Calculated properties

Task: estimate the BLYP result for the Os_Fe defect (6-fold site) in Fe₃O₄ (I4₁/amd) (1 in 12) (remark: doubtful: it includes the strain energy of another functional's geometry).
Answer: substitution energy 1.13 eV

Task: estimate the mBEEF result for the I_Se defect (site 2 of 3) in ZnIn₂SSe₃ (P1) (1 in 15) (remark: doubtful: it includes the strain energy of another functional's geometry).
Answer: substitution energy 1.43 eV

Q: What does DFT-HSE06 give for the Al_Zn defect in RhZnSn (F4̄3m) (1 in 8)?
A: The substitution energy is -0.77 eV.

Q: What does DFT-PBEsol give for Cd substituting for Zn in SrCa2Zn2 (P4/mbm) (1 in 12)?
A: The substitution energy is -0.23 eV.

Task: estimate the DFT-HSE06 result for the Re_W defect (site 3 of 3) in W₅Al₂C₃ (R3̄m) (1 in 20) (remark: doubtful: the cells may differ in a second way, such as a distortion that only some of them made, so their differences needn't come from the stated change).
Answer: substitution energy -0.19 eV

Task: estimate the AM05 result for the Re_W defect in WAlO₄ (Cmmm) (1 in 4) (remark: doubtful: it includes the strain energy of another functional's geometry).
Answer: substitution energy 1.35 eV

Task: estimate the DFT (LDA) result for the Pt_Pd defect (8-fold site) in Pd₄CuIn₃ (P4/mmm) (1 in 16) (remark: doubtful: it includes the strain energy of another functional's geometry).
Answer: substitution energy 0.21 eV

Q: What does MACE-MPA-0 (machine-learned potential) give for the Li_Si defect (next to 8 Mo and 2 Si) in Mo₅Si₃ (C2/c) (1 in 12)?
A: The substitution energy is 1.60 eV.

Q: What does MACE-MPA-0 (machine-learned potential) give for Pd substituting for Ti in B2 TiCo (Pm-3m) (1 in 16)?
A: The substitution energy is -0.28 eV.

Q: What does r²SCAN+SOC give for As substituting for Ge (site 1 of 4) in Sn2Si5Ge7 (I-4m2) (1 in 14) (remark: doubtful: it includes the strain energy of another functional's geometry)?
A: The substitution energy is 0.58 eV.

Task: estimate the DFT-r2SCAN result for the S_P defect (site 5 of 8) in ordered In₀.₈₇₅Ga₀.₁₂₅P (Cm) (1 in 16).
Answer: substitution energy 0.24 eV

Task: estimate the r²SCAN+D3(BJ)-ATM+SOC result for Pd substituting for Ag (site 6 of 6) in Ag2Cu (P3m1) (1 in 24).
Answer: substitution energy -0.47 eV